Simulation summary

antipolar Pbca ZrO2 (001) slab in vacuum (6 cation layers), indexed with a = 10.1 Å, b = 5.3 Å, c = 5.1 Å, coverage of 5 H2O per 53 Å² on each surface
functional: r2SCAN+rVV10
remark: this method missed its lab check; the bare film is only metastable
reaction energy per H2O taken up by the bare film (negative if exothermic): -1.587 eV

a free-standing (101) film of 5 cation layers cut from tetragonal (P42/nmc) Hf0.5Zr0.5O2, indexed on a 3.6 × 3.6 × 5.2 Å cell, Hf and Zr in alternate planes, with 4 H2O taken up on each face per 45 Å² cell
functional: r2SCAN on r2SCAN+rVV10 geometries
remark: the same calculation in r2SCAN+rVV10 missed its lab check; the bare film is only metastable; it may have no barrier to the lower form; only metastable
reaction energy per H2O taken up by the bare film (negative if exothermic): -1.124 eV

a free-standing (100) film of 6 cation layers cut from antipolar orthorhombic (Pbca) HfO2, indexed on a 10.0 × 5.2 × 5.0 Å cell, with 2 × (O replaced by NH) on each face per 26 Å² cell
functional: LDA on r2SCAN+rVV10 geometries
remark: not checked against measurements; the bare film is only metastable
substitution energy relative to the clean slab, per O replaced by NH, with NH3 as reactant and H2O as by-product (negative if exothermic): 0.734 eV